Computed values

Formula  Symmetry  Functional  Remark  E_f [eV atom⁻¹]
Hf2Zr3O10  I4/mmm  LAK  doubtful: it includes the strain energy of another functional's geometry  -3.79
InAlO3  I4/mcm  MACE-MPA-0 (machine-learned potential)  -  -2.25